HSE06 ΔSCF on r2SCAN+rVV10 geometries run on (-111)-oriented monoclinic HfO2 after surface hydroxylation (2.3 × 10¹⁴ terminal and 2.3 × 10¹⁴ bridging OH groups/cm²), Hf atom (in C2H7HfO3; bonded to 3 O, and to 2 O of the surface) of the adsorbed product of the step O-Hf(OMe)3* + H2O → O-Hf(OH)(OMe)2* + MeOH (earlier: Hf(OMe)4 monomer binds at O-H and loses OMe as MeOH), areal coverage of 0.76 per square nanometer (remark: not checked against measurements; the product may have lower forms; less sure for a transition metal in a compound) finished: core-level Hf 4f7/2 binding-energy shift (relative to Hf bonded to 4 O in gaseous Hf(OMe)4) = -0.08 eV
RPBE on r2SCAN geometries run on AlIr in Pm-3m, antiphase domain boundary on (110), R = 1/2[1-11], after in-plane sliding away from the ideal structure (remark: the same calculation in r2SCAN missed its lab check) finished: fault energy per unit area = 437 mJ/m²
a collision-limit estimate on CCSD(T)//PBE0-D3(BJ) run on gas-phase reaction CuCp(NMe3) → CuCp + NMe3 (remark: not checked against measurements) finished: upper bound on log10(k∞/s⁻¹) at 200 °C = -2.4, upper bound on log10(k∞/s⁻¹) at 300 °C = 1.1, upper bound on log10(k∞/s⁻¹) at 400 °C = 3.5
rev-vdW-DF2 run on CNH2 on Si-terminated Mo3Si(110) (remark: this method missed its lab check) finished: formation energy relative to CH4(g), NH3(g) and H2(g) = 1.47 eV
ωB97X-D3(BJ) run on gaseous SF5Cl⁻, doublet, anion of: chloropentafluorosulfur finished: Hirshfeld charge of the sulfur atom = 0.44 e, lowest Hirshfeld (stockholder) charge at any one fluorine centre = -0.21 e, Hirshfeld charge of the most positive fluorine atom = -0.16 e, Hirshfeld charge of the chlorine atom = -0.44 e, unpaired spin population on sulfur from Hirshfeld analysis = 0.24, lowest Hirshfeld spin population among the fluorine atoms = 0.00
HISS run on O-vacancy defect near the interface of an amorphous Al2O3 film on amorphous InGa3Zn2O8, 4.2 Å deep in the a-Al2O3 layer measured from interface 1, bonded to 4 Al (remark: one site in one model; one charge is only metastable; a lower structure may be missing; the same calculation in HSE06 missed its lab check) finished: ε(+2/+1) − E_VBM, a-InGa3Zn2O8 = 5.06 eV, ε(+2/0) − E_VBM, a-InGa3Zn2O8 = 4.51 eV
ωB97M-V//r2SCAN+rVV10 run on OH-terminated amorphous SiO2 (4.1 OH nm⁻²), reaction OH* + MeSH → SMe* + H2O (MeSH = methanethiol), 1.45 nm² of surface per supercell (remark: r2SCAN+rVV10 missed its lab check on barriers; one patch of a glass that a learned potential made; the adsorbed and transition states count from slightly different forms of the surface; the reference surface relaxed to a lower form; the slab has a lower form) finished: activation energy Ea referenced to the adsorbed state = 2.00 eV
ωB97M-V//ωB97X-D3(BJ) run on gas-phase dissociation NEtMe⁺ (rearranged) → CH3NCHCH3 + H⁺, parent molecule: ethylmethylaminyl radical (remark: not checked against measurements) finished: ΔE of dissociation at 0 K = 9.52 eV
binary-encounter-Bethe (BEB) theory on Hartree-Fock orbitals with an ωB97M-V threshold run on gaseous Al(OMe)3, name: trimethoxoaluminium (remark: not checked against measurements) finished: total ionisation cross section σ_ion for 100 eV electrons = 15.2 Å², total ionisation cross section σ_ion for 200 eV electrons = 12.5 Å², total ionisation cross section σ_ion for 500 eV electrons = 7.56 Å², total ionisation cross section σ_ion for 1000 eV electrons = 4.63 Å²
scalar-relativistic CCSD(T) run on isolated Li⁰–Pb⁰ atom pair, lowest potential curve found, separated-atom asymptote set to zero (remark: not checked against measurements) finished: interaction potential at an internuclear distance of 0.4 Å = 797.1 eV, interaction potential at an internuclear distance of 0.45 Å = 578.0 eV, interaction potential at an internuclear distance of 0.5 Å = 429.8 eV, interaction potential at an internuclear distance of 0.6 Å = 253.5 eV
rev-vdW-DF2 run on NH2/NH-terminated β-Si3N4(0001) (6.0 NH2 nm⁻², 6.0 NH nm⁻²), band of the bend of NH bonded to two Si (the higher in wavenumber of 2 such; one mode per cell) at the reacting site before the step N-H* + Hf(NMe2)4 → N-Hf(NMe2)3* + HNMe2, computational cell 1.5 nm² in area (remark: such values missed their lab check in r2SCAN+rVV10) finished: harmonic frequency = 1199 cm^-1
PBE0-D3(BJ)//ωB97X-D3(BJ) run on the gas-phase dissociative ionization e⁻ + In(O2CH)2 → In(O2CH)⁺ + O2CH + 2 e⁻ (remark: not checked against measurements) finished: thermodynamic energy threshold E_thr at 0 K = 11.07 eV
transition-state theory on rev-vdW-DF2//r2SCAN+rVV10 run on bare TiN(100), MoO2Cl2 adsorbed on a full inhibitor layer of bis(dimethylamino)dimethylsilane (bound by SiMe2(NMe2)2 → SiC4H12N* + C2H6N*; 1.1 per nm²), 1.78 nm² cell, gas at 10 Pa (remark: not checked against measurements; with estimated vibrations) finished: log10 of the fractional coverage of physisorbed or chemisorbed intact molecules in equilibrium with the gas at 400 °C, not counting reactions = 0.0
scalar-relativistic CCSD(T) run on an isolated pair of neutral C and Zn atoms, lowest electronic state found, classical scattering by the repulsive part of the potential, by centre-of-mass energy (remark: not checked against measurements) finished: momentum-transfer cross section at 100 eV = 2.04 Å², momentum-transfer cross section at 300 eV = 1.12 Å², momentum-transfer cross section at 1000 eV = 0.534 Å², momentum-transfer cross section at 3000 eV = 0.220 Å²
optB88-vdW//rev-vdW-DF2 run on reaction Ta(N(CH3)2)5(g) + 2/3 Si3H8(g) → TaSi2(s) + 5 CH3NCH2(g) + 31/6 H2(g) (remark: this method missed its lab check, putting depositions too far uphill) finished: electronic contribution to the reaction energy = 5.70 eV, ΔrG at 200 °C, pi = 1 bar for every gas = -0.92 eV, ΔrG at 300 °C, pi = 1 bar for every gas = -2.08 eV, ΔrG at 400 °C, pi = 1 bar for every gas = -3.26 eV
HSE06-D3(BJ) on r2SCAN+rVV10 geometries run on one H2 molecule on free-standing monolayer h-BN with a four-atom hole (one N and its three neighbours) whose 6 rim atoms each carry one H (remark: r2SCAN+rVV10 missed its lab check on the few such cases measured) finished: ΔE_ads in the physisorption well (negative when bound) = -0.086 eV
HSE06-D3//r2SCAN+rVV10 run on H* on clean α-Al2O3(1-102), surface concentration 0.82E14 cm-2 (remark: not checked against measurements) finished: E_ads (negative for stable adsorption) = -0.69 eV, energy of adsorption from half an isolated H2 molecule = 1.58 eV
ωB97M-V without VV10//ωB97X-D3(BJ) run on gaseous SeCl(NH2), name: amidochloroselenium finished: permanent electric dipole moment = 1.97 D
DD-PBE0 on HSE06 geometries run on zincblende indium phosphide in F-43m, indium–phosphorus divacancy, defect charge -1, electron spin 1/2, point symmetry close to C_3v (remark: this charge is never the stable one) finished: spin population summed over all In atoms = 0.67 electrons, spin population summed over all P atoms = 0.33 electrons
HSE06 on r2SCAN geometries run on amorphous-phase In2O3, In atom (neighbours O at 2.12, 2.18, 2.21 and 2.21 Å; H at 1.80 Å; nearest metal In at 3.26 Å; 1.8 Å from the defect) at an O vacancy holding one H (charge 0; as H on metal; the missing O was bonded to 3 In; nearest metals In at 2.1 Å, In at 2.5 Å, In at 2.5 Å, In at 3.3 Å and In at 3.6 Å) (remark: not checked against measurements; a learned potential made the glass; it may ionize in a larger cell; this method's Ga and In couplings were 30 to 70% too small in two measured radicals; the isotropic part lacks core polarization; this form is never the stable one in HSE06) finished: ¹¹⁵In isotropic hyperfine coupling constant = 426 MHz, ¹¹⁵In HFCC (smallest-magnitude principal component) = 409 MHz, second-strongest principal hyperfine coupling to the indium-115 nucleus = 409 MHz, largest-magnitude eigenvalue of the In-115 hyperfine matrix = 459 MHz
LDA run on a parallel bilayer of WS2 sliding from AbA BcB to AbA CaC stacking, under a vertical pressure of 2 GPa, sites lettered from the bottom, anions in capitals (remark: not checked against measurements) finished: 2D elastic coefficient C11 for an individual layer = 158.4 N/m, 2D elastic coefficient C12 for an individual layer = 32.1 N/m
r2SCAN+rVV10 run on antipolar Pbca Hf0.5Zr0.5O2 (211) slab in vacuum (5 cation layers), Miller indices referred to a 10.0 × 5.2 × 5.1 Å cell, alternating Hf and Zr planes, 4 H2O adsorbed per 90 Å² cell on each surface (remark: this method missed its lab check) finished: surface energy γ (mean of both faces, relative to the crystal and free H2O at 0 K) = 0.5 J m-2, reaction energy per H2O taken up by the bare film (negative if exothermic) = -1.517 eV
r2SCAN run on 4H-silicon carbide in P6_3mc, Cl dopant on a C site adjacent to a H interstitial, 4H polytype, +2 charge state, C site with 4 Si neighbors at 1.89 Å finished: mean QTAIM charge q(C) of 3 atoms 3.6 Å from the centre of the defect = -2.70 e, mean QTAIM charge q(C) of 4 atoms 3.7 Å from the centre of the defect = -2.73 e, atoms-in-molecules (AIM) charge of one silicon atom 4.3 Å from the defect's center = 2.73 e, atoms-in-molecules (AIM) charge of one carbon atom 4.8 Å from the defect's center = -2.73 e
CCSD(T) with measured sublimation enthalpies and rev-vdW-DF2's formation energy of the solid run on reaction Ti(N(CH3)2)3Cp(g) + 3 SiH3Cl(g) → TiSi2(s) + SiHCl3(g) + 3 CH3NCH2(g) + 5/2 C2H4(g) + 3 H2(g) finished: heat of reaction at 298 K (ΔH) = 3.08 eV
PBE0-D3(BJ) run on gas-phase reaction ZnI2 + HF → ZnFI + HI (remark: not checked against measurements; the saddle lies below the separated products; the barrier from the reactants' complex may be much higher) finished: single-step enthalpy barrier at 298 K from separated reactants = 61.4 kJ/mol, S(TS) − ΣS(separated reactants) at 298 K and 1 bar, one step = -112 J/(mol K)
scalar-relativistic CCSD(T) run on an isolated pair of neutral Te and Os atoms, lowest electronic state found, spin-unrestricted (remark: unlike r2SCAN's) finished: net unpaired electron count at an internuclear distance of 1.8 Å = 0.00, net unpaired electron count at an internuclear distance of 2 Å = 4
HISS run on an O vacancy near the interface of amorphous Al2O3 on amorphous SiO2, 4.4 Å into the amorphous Al2O3 from interface 1, at a site bonded to 3 Al (remark: one site in one model; the same calculation in HSE06 missed its lab check) finished: disproportionation energy U_eff for 2 D^q → D^(q+1) + D^(q−1), q = -1 = -0.21 eV
PBEsol run on W2CoB2 in Immm (remark: not checked against measurements) finished: a-axis ρ₀λ figure of merit in the constant-mean-free-path approximation = 10.4 ×10⁻¹⁶ Ω m², product of bulk resistivity and electron mean free path for current along b, with constant mean free path = 8.63 ×10⁻¹⁶ Ω m², ρ₀λ product along c (constant mean free path approximation) = 14.6 ×10⁻¹⁶ Ω m², orientation-averaged ρ₀λ figure of merit in the constant-mean-free-path approximation = 10.7 ×10⁻¹⁶ Ω m²
r2SCAN run on Σ13 (111) twist grain boundary in fcc Al finished: shortest aluminum-aluminum distance = 2.65 Å
r2SCAN + T-matrix run on zincblende indium arsenide in F-43m, As vacancy, q = +1 (remark: not checked against measurements; the defect's scattering is probably a little low; a weak resonance can come from the cell's size; the host's gap nearly or wholly closes in this functional; a lower structure may have been missed; this charge state may not be the stable one) finished: resonant frequency of phonon–defect scattering = 2.4 THz
rev-vdW-DF2 run on dimerized Si(100)-(2×1) slab with one Si–OH and one Si–H bond per dimer (all Si–OH on the same side of the row), band of the bend of OH bonded to Si (mixed with the motion of the slab's own bonds; 4 modes per cell), computational cell 1.2 nm² in area (remark: not checked against measurements) finished: surface-normal component of the infrared intensity per cell = 79 km/mol
r2SCAN with semicore states run on amorphous mixed oxide of indium, gallium and zinc in the atomic proportions 1:3:2, O atom (bonded to 1 In and 2 Ga at 1.88 to 2.17 Å), undefected host, quenched structure no. 3 (remark: such values missed their lab check; a learned potential made the glass) finished: ¹⁷O quadrupolar coupling constant C_Q = 3.16 MHz